Relaxed structures from a DFT study of the reaction O-H* + SiH3(NiPr2) → O-SiH3* + HNiPr2 (first ligand exchange) on AlN(10-10), with one OH on each top Al and one H on each top N

They can include metastable forms and reference structures, such as a clean host or a free molecule. Learned potentials proposed many of the starting structures, and made any amorphous part.

A slab (Al48C6H41N49O12Si), relaxed in r2SCAN+rVV10 with the first 66 atoms held:
157
Lattice="10.556 0 0 -4.6852 8.7729 0 0 0 32.5" pbc="T T F"
H 3.759 1.331 6
H 6.495 2.793 6.001
H -1.322 4.256 6
H 1.415 5.717 6.001
H 4.154 7.18 6
H -3.665 8.642 6.001
O 1.744 0.235 6.521
O 4.482 1.697 6.521
O 7.219 3.159 6.521
O -0.599 4.622 6.521
O 2.139 6.083 6.521
O 4.877 7.546 6.521
H 8.129 1.276 7.295
H 0.311 2.738 7.295
H 3.049 4.2 7.295
H 5.787 5.662 7.295
H -2.032 7.125 7.295
H 0.706 8.587 7.295
Al 1.382 0.71 8.15
N 8.305 0.917 8.241
Al 4.12 2.172 8.15
N 0.487 2.38 8.241
Al 6.857 3.634 8.15
N 3.225 3.842 8.241
Al -0.961 5.096 8.15
N 5.963 5.304 8.241
Al 1.777 6.558 8.15
N -1.856 6.766 8.241
Al 4.515 8.021 8.15
N 0.882 8.228 8.241
Al 6.636 0.75 9.088
N 3.014 0.944 9.072
Al -1.182 2.212 9.088
N 5.751 2.406 9.072
Al 1.556 3.675 9.088
N 8.489 3.868 9.072
Al 4.293 5.137 9.088
N 0.671 5.33 9.072
Al -3.525 6.599 9.088
N 3.409 6.792 9.072
Al -0.787 8.061 9.088
N -4.409 8.254 9.072
Al 0 -0.001 10.861
N 6.924 0.212 10.868
Al 2.738 1.462 10.861
N -0.894 1.675 10.868
Al 5.475 2.924 10.861
N 1.844 3.137 10.868
Al -2.343 4.386 10.861
N 4.582 4.599 10.868
Al 0.395 5.848 10.861
N -3.237 6.061 10.868
Al 3.133 7.31 10.861
N -0.499 7.523 10.868
Al 5.278 0.001 11.768
N 1.645 0.212 11.762
Al 8.015 1.463 11.768
N 4.383 1.675 11.762
Al 0.197 2.925 11.768
N 7.121 3.137 11.762
Al 2.935 4.387 11.768
N -0.697 4.599 11.762
Al 5.673 5.849 11.768
N 2.041 6.061 11.762
Al -2.145 7.311 11.768
N 4.778 7.523 11.762
Al 4.501 8.042 13.55
Al 1.37 0.732 13.552
N 8.295 0.944 13.554
Al 4.105 2.192 13.552
N 0.477 2.407 13.558
Al 6.844 3.656 13.551
N 3.21 3.866 13.557
Al -0.974 5.118 13.553
N 5.95 5.329 13.555
Al 1.763 6.58 13.552
N -1.866 6.793 13.56
N 0.867 8.253 13.56
N 5.752 2.405 14.449
N 3.411 6.791 14.448
N -4.409 8.254 14.449
Al 6.648 0.733 14.452
N 3.015 0.942 14.456
Al -1.17 2.193 14.456
Al 1.566 3.656 14.462
N -2.066 3.866 14.451
Al 4.304 5.116 14.455
N 0.671 5.331 14.457
Al 7.041 6.579 14.455
Al -0.776 8.04 14.47
Al -0.01 0.018 16.228
N 6.932 0.217 16.232
Al 2.728 1.482 16.236
N -0.891 1.675 16.243
Al 5.464 2.943 16.229
Al -2.356 4.409 16.229
N 4.578 4.596 16.239
Al 0.384 5.869 16.239
N 7.314 6.061 16.238
Al 3.124 7.331 16.226
N 1.843 3.137 16.254
N -0.501 7.525 16.27
N 1.658 0.189 17.08
N 4.399 1.648 17.081
N 7.136 3.111 17.076
N -0.686 4.574 17.08
N 2.059 6.036 17.077
N 4.794 7.496 17.075
Al 8.028 1.442 17.158
Al 0.203 2.904 17.167
Al 2.948 4.365 17.171
Al 5.68 5.821 17.162
Al -2.148 7.283 17.183
Al 0.618 8.756 17.17
H 1.443 0.544 18.019
H 4.206 1.997 18.028
H 6.935 3.456 18.022
H -0.894 4.914 18.027
H 1.874 6.393 18.023
H 4.597 7.837 18.023
O 8.233 0.885 18.793
O 0.374 2.333 18.8
O 3.173 3.819 18.806
O 5.834 5.237 18.791
O -2.067 6.649 18.781
O 0.96 8.258 18.793
H 1.752 8.66 19.179
H 8.957 1.28 19.293
H 1.057 2.738 19.344
H 3.921 4.222 19.267
H 6.557 5.637 19.291
H -1.602 6.995 19.565
H 0.366 5.916 19.686
H 2.225 0.324 20.013
H -0.477 4.728 20.702
C 0.332 5.462 20.677
H 4.603 0.187 20.796
H 2.837 1.803 20.766
H 1.275 4.937 20.845
C 2.568 0.762 20.952
H -3.75 7.192 21.241
C 3.778 0.015 21.495
N -1.12 7.319 21.487
H 0.943 7.272 21.605
H 1.726 0.753 21.65
C 0.131 6.549 21.729
H -2.561 5.177 21.81
Si -2.625 6.641 22.032
H 4.335 1.643 22.803
C 4.172 0.564 22.865
C 0.226 5.961 23.137
H 5.095 0.113 23.231
H -0.504 5.159 23.277
H 1.216 5.53 23.301
H -2.94 6.873 23.472
H 3.384 0.381 23.6
H 0.051 6.717 23.903

A slab (Al48C6H41N49O12Si), relaxed in r2SCAN+rVV10 with the first 66 atoms held:
157
Lattice="10.556 0 0 -4.6852 8.7729 0 0 0 32.5" pbc="T T F"
H 3.759 1.331 6
H 6.495 2.793 6.001
H -1.322 4.256 6
H 1.415 5.717 6.001
H 4.154 7.18 6
H -3.665 8.642 6.001
O 1.744 0.235 6.521
O 4.482 1.697 6.521
O 7.219 3.159 6.521
O -0.599 4.622 6.521
O 2.139 6.083 6.521
O 4.877 7.546 6.521
H 8.129 1.276 7.295
H 0.311 2.738 7.295
H 3.049 4.2 7.295
H 5.787 5.662 7.295
H -2.032 7.125 7.295
H 0.706 8.587 7.295
Al 1.382 0.71 8.15
N 8.305 0.917 8.241
Al 4.12 2.172 8.15
N 0.487 2.38 8.241
Al 6.857 3.634 8.15
N 3.225 3.842 8.241
Al -0.961 5.096 8.15
N 5.963 5.304 8.241
Al 1.777 6.558 8.15
N -1.856 6.766 8.241
Al 4.515 8.021 8.15
N 0.882 8.228 8.241
Al 6.636 0.75 9.088
N 3.014 0.944 9.072
Al -1.182 2.212 9.088
N 5.751 2.406 9.072
Al 1.556 3.675 9.088
N 8.489 3.868 9.072
Al 4.293 5.137 9.088
N 0.671 5.33 9.072
Al -3.525 6.599 9.088
N 3.409 6.792 9.072
Al -0.787 8.061 9.088
N -4.409 8.254 9.072
Al 0 -0.001 10.861
N 6.924 0.212 10.868
Al 2.738 1.462 10.861
N -0.894 1.675 10.868
Al 5.475 2.924 10.861
N 1.844 3.137 10.868
Al -2.343 4.386 10.861
N 4.582 4.599 10.868
Al 0.395 5.848 10.861
N -3.237 6.061 10.868
Al 3.133 7.31 10.861
N -0.499 7.523 10.868
Al 5.278 0.001 11.768
N 1.645 0.212 11.762
Al 8.015 1.463 11.768
N 4.383 1.675 11.762
Al 0.197 2.925 11.768
N 7.121 3.137 11.762
Al 2.935 4.387 11.768
N -0.697 4.599 11.762
Al 5.673 5.849 11.768
N 2.041 6.061 11.762
Al -2.145 7.311 11.768
N 4.778 7.523 11.762
Al 1.368 0.731 13.552
N 8.293 0.944 13.558
Al 4.106 2.193 13.552
N 0.475 2.406 13.558
Al 6.844 3.655 13.552
N 3.213 3.868 13.557
Al -0.975 5.117 13.552
N 5.95 5.329 13.556
Al 1.763 6.58 13.552
N -1.868 6.792 13.558
Al 4.501 8.042 13.552
N 0.87 8.254 13.557
Al 6.648 0.731 14.459
N 3.015 0.942 14.451
Al -1.171 2.193 14.459
N 5.753 2.405 14.453
Al 1.567 3.656 14.457
N 8.49 3.866 14.452
Al 4.304 5.117 14.458
N 0.672 5.33 14.452
Al 7.041 6.579 14.457
N 3.409 6.791 14.452
Al -0.775 8.041 14.458
N -4.409 8.254 14.452
Al -0.01 0.02 16.232
N 6.925 0.213 16.246
Al 2.727 1.483 16.231
N -0.894 1.675 16.249
Al 5.465 2.944 16.233
N 1.845 3.138 16.244
Al 8.202 4.405 16.231
N 4.581 4.599 16.244
Al 0.385 5.867 16.233
N 7.316 6.059 16.242
Al 3.122 7.33 16.232
N -0.497 7.523 16.246
N 1.661 0.187 17.077
N 4.397 1.649 17.077
N 7.136 3.112 17.083
N -0.683 4.571 17.077
N 2.056 6.035 17.082
N 4.793 7.499 17.077
Al 8.025 1.439 17.169
Al 0.21 2.902 17.167
Al 2.947 4.362 17.168
Al 5.681 5.826 17.167
Al -2.137 7.287 17.158
Al 0.603 8.752 17.169
H 1.464 0.532 18.024
H 4.197 1.994 18.023
H 6.942 3.457 18.031
H -0.896 4.923 18.019
H 1.857 6.379 18.029
H 4.595 7.842 18.025
O 8.218 0.869 18.798
O 0.429 2.34 18.795
O 3.149 3.787 18.793
O 5.848 5.262 18.8
O -1.957 6.689 18.772
O 0.813 8.206 18.803
H 8.909 1.282 19.327
H 1.153 2.741 19.291
H 3.861 4.188 19.305
H 6.531 5.678 19.339
H -1.285 7.078 19.342
H 1.54 8.607 19.294
H 0.421 5.468 19.839
H -1.427 3.742 20.168
H 7.474 4.115 20.688
H 1.916 5.816 20.717
C 0.902 5.424 20.818
C 8.429 3.688 21.004
H 0.986 4.376 21.114
H 8.259 2.634 21.241
H -2.023 8.238 21.248
H 6.773 6.553 21.375
H 0.125 7.282 21.492
C 0.118 6.243 21.842
N -1.296 5.847 21.912
Si -2.519 7.048 21.986
C -1.581 4.436 22.221
H -0.631 3.972 22.502
H 1.837 6.552 23.137
H 7.044 4.699 23.184
C 0.802 6.208 23.21
C 8.032 4.289 23.413
H -2.886 7.51 23.359
H 0.822 5.193 23.615
H 7.894 3.236 23.665
H 0.276 6.847 23.921
H -2.133 4.809 24.289

A slab (Al48C6H41N49O12Si), relaxed in r2SCAN+rVV10 with the first 66 atoms held:
157
Lattice="10.556 0 0 -4.6852 8.7729 0 0 0 32.5" pbc="T T F"
H 3.759 1.331 6
H 6.495 2.793 6.001
H -1.322 4.256 6
H 1.415 5.717 6.001
H 4.154 7.18 6
H -3.665 8.642 6.001
O 1.744 0.235 6.521
O 4.482 1.697 6.521
O 7.219 3.159 6.521
O -0.599 4.622 6.521
O 2.139 6.083 6.521
O 4.877 7.546 6.521
H 8.129 1.276 7.295
H 0.311 2.738 7.295
H 3.049 4.2 7.295
H 5.787 5.662 7.295
H -2.032 7.125 7.295
H 0.706 8.587 7.295
Al 1.382 0.71 8.15
N 8.305 0.917 8.241
Al 4.12 2.172 8.15
N 0.487 2.38 8.241
Al 6.857 3.634 8.15
N 3.225 3.842 8.241
Al -0.961 5.096 8.15
N 5.963 5.304 8.241
Al 1.777 6.558 8.15
N -1.856 6.766 8.241
Al 4.515 8.021 8.15
N 0.882 8.228 8.241
Al 6.636 0.75 9.088
N 3.014 0.944 9.072
Al -1.182 2.212 9.088
N 5.751 2.406 9.072
Al 1.556 3.675 9.088
N 8.489 3.868 9.072
Al 4.293 5.137 9.088
N 0.671 5.33 9.072
Al -3.525 6.599 9.088
N 3.409 6.792 9.072
Al -0.787 8.061 9.088
N -4.409 8.254 9.072
Al 0 -0.001 10.861
N 6.924 0.212 10.868
Al 2.738 1.462 10.861
N -0.894 1.675 10.868
Al 5.475 2.924 10.861
N 1.844 3.137 10.868
Al -2.343 4.386 10.861
N 4.582 4.599 10.868
Al 0.395 5.848 10.861
N -3.237 6.061 10.868
Al 3.133 7.31 10.861
N -0.499 7.523 10.868
Al 5.278 0.001 11.768
N 1.645 0.212 11.762
Al 8.015 1.463 11.768
N 4.383 1.675 11.762
Al 0.197 2.925 11.768
N 7.121 3.137 11.762
Al 2.935 4.387 11.768
N -0.697 4.599 11.762
Al 5.673 5.849 11.768
N 2.041 6.061 11.762
Al -2.145 7.311 11.768
N 4.778 7.523 11.762
Al 1.369 0.732 13.55
N 8.29 0.943 13.56
Al 4.108 2.193 13.553
N 0.477 2.406 13.555
Al 6.843 3.654 13.553
N 3.215 3.868 13.558
Al -0.974 5.118 13.551
N 5.948 5.328 13.557
Al 1.764 6.58 13.553
N -1.868 6.791 13.554
Al 4.5 8.042 13.552
N 0.872 8.255 13.56
N -2.066 3.867 14.449
N -4.407 8.253 14.447
Al 6.647 0.729 14.47
N 3.014 0.943 14.45
Al -1.17 2.195 14.452
N 5.753 2.404 14.457
Al 1.568 3.655 14.457
Al 4.305 5.118 14.462
N 0.672 5.328 14.451
Al 7.042 6.578 14.454
N 3.409 6.793 14.456
Al -0.777 8.041 14.455
Al -0.009 0.021 16.224
Al 2.73 1.479 16.23
N -0.886 1.679 16.232
Al 5.465 2.943 16.238
N 1.848 3.137 16.245
Al -2.354 4.406 16.228
Al 0.383 5.87 16.229
N 7.316 6.059 16.238
Al 3.122 7.33 16.238
N -0.505 7.521 16.236
N 6.922 0.213 16.269
N 4.581 4.599 16.253
N 1.66 0.185 17.076
N 4.397 1.648 17.084
N 7.137 3.111 17.08
N -0.683 4.573 17.075
N 2.053 6.035 17.079
N 4.795 7.501 17.075
Al 8.041 1.445 17.169
Al 0.21 2.904 17.158
Al 2.943 4.365 17.169
Al 5.685 5.829 17.168
Al -2.138 7.283 17.162
Al 0.59 8.741 17.182
H 1.464 0.524 18.024
H 4.19 1.994 18.028
H 6.948 3.46 18.027
H -0.885 4.916 18.021
H 1.845 6.381 18.023
H 4.611 7.858 18.02
O 8.377 0.954 18.798
O 0.411 2.35 18.796
O 3.127 3.795 18.801
O 5.901 5.294 18.806
O -1.98 6.701 18.791
O 0.676 8.095 18.777
H 9.164 1.372 19.176
H 1.133 2.744 19.299
H 3.826 4.197 19.328
H 6.645 5.696 19.273
H -1.237 7.079 19.279
H 1.169 8.432 19.549
H 5.96 1.894 19.591
H 3.255 7.238 19.825
H 1.991 6.205 20.518
C 5.692 2.2 20.603
H 4.617 2.06 20.739
H 5.906 3.267 20.697
C 2.915 6.742 20.737
H 3.671 6.013 21.036
H 9.132 0.169 21.176
H 7.557 1.589 21.362
H -0.076 6.707 21.405
H 3.639 0.146 21.473
N 1.606 8.721 21.456
C 6.513 1.408 21.614
C 2.727 7.794 21.829
Si 0.068 8.073 21.963
C 4.066 8.475 22.086
H 4.782 7.708 22.387
H 2.456 7.272 22.762
H 8.71 0.448 22.879
C 6.252 1.908 23.035
H 6.563 2.95 23.141
H 5.186 1.857 23.276
H -0.041 7.95 23.445
H 6.789 1.314 23.775

A slab (Al48C6H41N49O12Si), relaxed in r2SCAN+rVV10 with the first 66 atoms held:
157
Lattice="10.556 0 0 -4.6852 8.7729 0 0 0 32.5" pbc="T T F"
H 3.759 1.331 6
H 6.495 2.793 6.001
H -1.322 4.256 6
H 1.415 5.717 6.001
H 4.154 7.18 6
H -3.665 8.642 6.001
O 1.744 0.235 6.521
O 4.482 1.697 6.521
O 7.219 3.159 6.521
O -0.599 4.622 6.521
O 2.139 6.083 6.521
O 4.877 7.546 6.521
H 8.129 1.276 7.295
H 0.311 2.738 7.295
H 3.048 4.2 7.295
H 5.787 5.662 7.295
H -2.032 7.125 7.295
H 0.706 8.587 7.295
Al 1.382 0.71 8.15
N 8.305 0.917 8.241
Al 4.12 2.172 8.15
N 0.487 2.38 8.241
Al 6.857 3.634 8.15
N 3.225 3.842 8.241
Al -0.961 5.096 8.15
N 5.963 5.304 8.241
Al 1.777 6.558 8.15
N -1.856 6.766 8.241
Al 4.515 8.02 8.15
N 0.882 8.228 8.241
Al 6.636 0.75 9.088
N 3.014 0.944 9.072
Al -1.182 2.212 9.088
N 5.751 2.406 9.072
Al 1.556 3.675 9.088
N 8.489 3.868 9.072
Al 4.293 5.137 9.088
N 0.671 5.33 9.072
Al -3.525 6.599 9.088
N 3.409 6.792 9.072
Al -0.787 8.061 9.088
N -4.409 8.254 9.072
N 6.924 0.212 10.868
Al 2.738 1.462 10.861
N -0.894 1.675 10.868
Al 5.475 2.924 10.861
N 1.844 3.137 10.868
Al -2.343 4.386 10.861
N 4.582 4.599 10.868
Al 0.395 5.848 10.861
N -3.237 6.061 10.868
Al 3.133 7.31 10.861
N -0.499 7.523 10.868
Al -4.685 8.772 10.861
Al 5.278 0 11.768
N 1.645 0.212 11.762
Al 8.015 1.463 11.768
N 4.383 1.674 11.762
Al 0.197 2.925 11.768
N 7.121 3.137 11.762
Al 2.935 4.387 11.768
N -0.697 4.599 11.762
Al 5.673 5.849 11.768
N 2.041 6.061 11.762
Al -2.145 7.311 11.768
N 4.778 7.523 11.762
Al 1.368 0.732 13.551
N 8.29 0.943 13.56
Al 4.108 2.193 13.553
N 0.476 2.406 13.554
Al 6.842 3.655 13.553
N 3.214 3.869 13.558
Al -0.975 5.118 13.551
N 5.948 5.329 13.557
Al 1.763 6.58 13.553
N -1.869 6.791 13.555
Al 4.5 8.042 13.552
N 0.871 8.255 13.56
N -2.067 3.868 14.449
N -4.408 8.253 14.448
Al 6.646 0.729 14.471
N 3.014 0.944 14.451
Al -1.17 2.195 14.451
N 5.752 2.404 14.458
Al 1.568 3.655 14.456
Al 4.304 5.118 14.461
N 0.672 5.328 14.45
Al 7.041 6.579 14.454
N 3.408 6.794 14.456
Al -0.778 8.041 14.456
Al -0.01 0.021 16.226
Al 2.729 1.48 16.23
N -0.886 1.68 16.232
Al 5.465 2.943 16.238
N 1.848 3.137 16.243
Al 8.201 4.407 16.228
Al 0.382 5.871 16.229
N 7.314 6.059 16.239
Al 3.121 7.332 16.237
N -0.505 7.521 16.237
N 6.92 0.214 16.272
N 4.581 4.6 16.251
N 1.661 0.186 17.077
N 4.397 1.648 17.086
N 7.137 3.112 17.081
N -0.683 4.574 17.075
N 2.053 6.036 17.079
N 4.793 7.502 17.076
Al 8.042 1.446 17.169
Al 0.211 2.905 17.158
Al 2.943 4.366 17.167
Al 5.682 5.831 17.167
Al -2.139 7.283 17.163
Al 0.588 8.741 17.186
H 1.463 0.526 18.025
H 4.187 1.999 18.028
H 6.947 3.458 18.029
H -0.885 4.916 18.021
H 1.845 6.386 18.021
H 4.604 7.855 18.022
O 8.382 0.958 18.796
O 0.419 2.355 18.795
O 3.134 3.795 18.798
O 5.886 5.3 18.809
O -1.996 6.691 18.791
O 0.669 8.08 18.775
H 9.168 1.366 19.185
H 1.142 2.751 19.295
H 3.852 4.181 19.312
H 6.636 5.695 19.273
H -1.263 7.066 19.296
H 5.955 1.88 19.57
H 1.041 8.449 19.598
H 1.785 6.313 20.31
C 5.715 2.22 20.578
H 5.961 3.282 20.64
H 3.352 8.253 20.625
H 4.64 2.112 20.738
H 3.334 5.865 21.041
C 2.411 6.426 21.196
H 7.572 1.517 21.321
H -0.427 6.956 21.419
C 2.754 7.885 21.467
N 1.537 8.735 21.49
C 6.517 1.417 21.595
H 1.89 5.966 22.042
H 3.735 0.432 22.091
Si 0.063 8.129 22.182
H 4.472 7.349 22.66
C 3.593 7.993 22.74
H 8.63 0.237 22.912
C 6.321 1.985 23.001
H 6.671 3.019 23.043
H 5.263 1.988 23.277
H 0.165 7.71 23.61
H 3.017 7.674 23.613
H 6.865 1.41 23.75

A slab (Al48H26N48O12Si), relaxed in r2SCAN+rVV10 with the first 66 atoms held:
135
Lattice="10.556 0 0 -4.6852 8.7729 0 0 0 32.5" pbc="T T F"
H 3.759 1.331 6
H 6.495 2.793 6.001
H -1.322 4.256 6
H 1.415 5.717 6.001
H 4.154 7.18 6
H -3.665 8.642 6.001
O 1.744 0.235 6.521
O 4.482 1.697 6.521
O 7.219 3.159 6.521
O -0.599 4.622 6.521
O 2.139 6.083 6.521
O 4.877 7.546 6.521
H 8.129 1.276 7.295
H 0.311 2.738 7.295
H 3.049 4.2 7.295
H 5.787 5.662 7.295
H -2.032 7.125 7.295
H 0.706 8.587 7.295
Al 1.382 0.71 8.15
N 8.305 0.917 8.241
Al 4.12 2.172 8.15
N 0.487 2.38 8.241
Al 6.857 3.634 8.15
N 3.225 3.842 8.241
Al -0.961 5.096 8.15
N 5.963 5.304 8.241
Al 1.777 6.558 8.15
N -1.856 6.766 8.241
Al 4.515 8.021 8.15
N 0.882 8.228 8.241
Al 6.636 0.75 9.088
N 3.014 0.944 9.072
Al -1.182 2.212 9.088
N 5.751 2.406 9.072
Al 1.556 3.675 9.088
N 8.489 3.868 9.072
Al 4.293 5.137 9.088
N 0.671 5.33 9.072
Al -3.525 6.599 9.088
N 3.409 6.792 9.072
Al -0.787 8.061 9.088
N -4.409 8.254 9.072
Al 0 -0.001 10.861
N 6.924 0.212 10.868
Al 2.738 1.462 10.861
N -0.894 1.675 10.868
Al 5.475 2.924 10.861
N 1.844 3.137 10.868
Al -2.343 4.386 10.861
N 4.582 4.599 10.868
Al 0.395 5.848 10.861
N -3.237 6.061 10.868
Al 3.133 7.31 10.861
N -0.499 7.523 10.868
Al 5.278 0.001 11.768
N 1.645 0.212 11.762
Al 8.015 1.463 11.768
N 4.383 1.675 11.762
Al 0.197 2.925 11.768
N 7.121 3.137 11.762
Al 2.935 4.387 11.768
N -0.697 4.599 11.762
Al 5.673 5.849 11.768
N 2.041 6.061 11.762
Al -2.145 7.311 11.768
N 4.778 7.523 11.762
Al 1.369 0.731 13.552
N 8.294 0.944 13.556
Al 4.106 2.194 13.552
N 0.475 2.406 13.557
Al 6.844 3.656 13.552
N 3.212 3.867 13.557
Al -0.975 5.119 13.552
N 5.95 5.33 13.557
Al 1.763 6.58 13.552
N -1.869 6.793 13.559
Al 4.501 8.042 13.552
N 0.869 8.254 13.558
Al 6.648 0.732 14.456
N 3.015 0.942 14.453
Al -1.171 2.194 14.457
N 5.752 2.406 14.452
Al 1.566 3.656 14.457
N -2.066 3.869 14.455
Al 4.304 5.117 14.458
N 0.671 5.33 14.453
Al 7.04 6.579 14.459
N 3.41 6.792 14.451
Al -0.776 8.042 14.461
N -4.408 8.254 14.453
Al -0.012 0.022 16.231
N 6.928 0.216 16.239
Al 2.728 1.484 16.232
N -0.893 1.678 16.243
Al 5.463 2.944 16.232
N 1.842 3.138 16.243
Al 8.201 4.407 16.234
N 4.579 4.598 16.244
Al 0.387 5.87 16.234
N 7.315 6.061 16.249
Al 3.122 7.332 16.231
N -0.5 7.523 16.253
N 1.659 0.19 17.081
N 4.398 1.648 17.08
N 7.134 3.113 17.08
N -0.684 4.578 17.083
N 2.057 6.037 17.078
N 4.794 7.5 17.08
Al 8.027 1.441 17.165
Al 0.209 2.902 17.165
Al 2.942 4.364 17.169
Al 5.676 5.825 17.17
Al -2.139 7.293 17.163
Al 0.611 8.753 17.17
H 1.459 0.547 18.023
H 4.197 1.991 18.027
H 6.932 3.45 18.028
H -0.861 4.904 18.038
H 1.856 6.391 18.022
H 4.587 7.85 18.023
O 8.238 0.884 18.794
O 0.398 2.336 18.794
O 3.112 3.781 18.793
O 5.798 5.225 18.795
O -1.955 6.774 18.794
O 0.874 8.201 18.785
H 8.951 1.284 19.304
H 1.112 2.727 19.311
H 3.815 4.176 19.319
H 1.589 8.609 19.286
H 6.393 5.642 19.423
Si -1.629 7.175 20.336
H -1.538 8.646 20.529
H -0.403 6.507 20.832
H -2.772 6.688 21.166

A slab (Al48H26N48O12Si), relaxed in r2SCAN+rVV10 with the first 66 atoms held:
135
Lattice="10.556 0 0 -4.6852 8.7729 0 0 0 32.5" pbc="T T F"
H 3.759 1.331 6
H 6.495 2.793 6.001
H -1.322 4.256 6
H 1.415 5.717 6.001
H 4.154 7.18 6
H -3.665 8.642 6.001
O 1.744 0.235 6.521
O 4.482 1.697 6.521
O 7.219 3.159 6.521
O -0.599 4.622 6.521
O 2.139 6.083 6.521
O 4.877 7.546 6.521
H 8.129 1.276 7.295
H 0.311 2.738 7.295
H 3.049 4.2 7.295
H 5.787 5.662 7.295
H -2.032 7.125 7.295
H 0.706 8.587 7.295
Al 1.382 0.71 8.15
N 8.305 0.917 8.241
Al 4.12 2.172 8.15
N 0.487 2.38 8.241
Al 6.857 3.634 8.15
N 3.225 3.842 8.241
Al -0.961 5.096 8.15
N 5.963 5.304 8.241
Al 1.777 6.558 8.15
N -1.856 6.766 8.241
Al 4.515 8.021 8.15
N 0.882 8.228 8.241
Al 6.636 0.75 9.088
N 3.014 0.944 9.072
Al -1.182 2.212 9.088
N 5.751 2.406 9.072
Al 1.556 3.675 9.088
N 8.489 3.868 9.072
Al 4.293 5.137 9.088
N 0.671 5.33 9.072
Al -3.525 6.599 9.088
N 3.409 6.792 9.072
Al -0.787 8.061 9.088
N -4.409 8.254 9.072
Al 0 -0.001 10.861
N 6.924 0.212 10.868
Al 2.738 1.462 10.861
N -0.894 1.675 10.868
Al 5.475 2.924 10.861
N 1.844 3.137 10.868
Al -2.343 4.386 10.861
N 4.582 4.599 10.868
Al 0.395 5.848 10.861
N -3.237 6.061 10.868
Al 3.133 7.31 10.861
N -0.499 7.523 10.868
Al 5.278 0.001 11.768
N 1.645 0.212 11.762
Al 8.015 1.463 11.768
N 4.383 1.675 11.762
Al 0.197 2.925 11.768
N 7.121 3.137 11.762
Al 2.935 4.387 11.768
N -0.697 4.599 11.762
Al 5.673 5.849 11.768
N 2.041 6.061 11.762
Al -2.145 7.311 11.768
N 4.778 7.523 11.762
Al 1.369 0.73 13.554
N 8.295 0.944 13.554
Al 4.105 2.194 13.552
N 0.476 2.405 13.557
Al 6.844 3.656 13.553
N 3.21 3.866 13.555
Al -0.975 5.118 13.552
N 5.95 5.33 13.559
Al 1.764 6.58 13.551
N -1.868 6.793 13.56
Al 4.502 8.042 13.551
N 0.869 8.254 13.556
N 3.41 6.791 14.449
Al 6.648 0.733 14.452
N 3.015 0.945 14.458
Al -1.171 2.192 14.455
N 5.75 2.406 14.453
Al 1.567 3.654 14.458
N -2.065 3.868 14.452
Al 4.302 5.116 14.455
N 0.672 5.329 14.452
Al -3.514 6.578 14.464
Al -0.774 8.043 14.46
N -4.408 8.252 14.453
Al 10.544 0.014 16.233
N 6.93 0.218 16.231
Al 2.729 1.48 16.239
N -0.892 1.672 16.24
Al 5.465 2.945 16.234
N 1.845 3.137 16.25
Al -2.354 4.406 16.233
N 4.568 4.593 16.239
Al 0.383 5.873 16.229
Al 3.124 7.335 16.227
N -0.495 7.529 16.248
N -3.237 6.06 16.257
N 1.658 0.186 17.083
N 4.396 1.654 17.096
N 7.138 3.11 17.076
N -0.679 4.573 17.077
N 2.049 6.045 17.08
N 4.793 7.491 17.081
Al 8.027 1.44 17.162
Al 0.205 2.896 17.161
Al 2.936 4.378 17.164
Al 5.68 5.815 17.179
Al -2.13 7.292 17.175
Al 0.616 8.752 17.17
H 1.458 0.523 18.031
H 6.953 3.475 18.019
H -0.862 4.901 18.03
H 1.837 6.435 18.009
H 4.597 7.843 18.026
H 4.228 1.966 18.059
O 8.231 0.872 18.789
O 0.345 2.311 18.791
O 3.173 3.871 18.819
O 5.949 5.246 18.786
O -1.846 6.82 18.787
O 0.946 8.218 18.781
H 5.223 4.794 19.225
H 1.69 8.64 19.23
H 8.942 1.274 19.3
H 1.018 2.683 19.365
H 2.879 4.402 19.56
Si -1.356 6.706 20.323
H -0.107 5.889 20.396
H -1.111 8.032 20.942
H -2.386 6 21.129
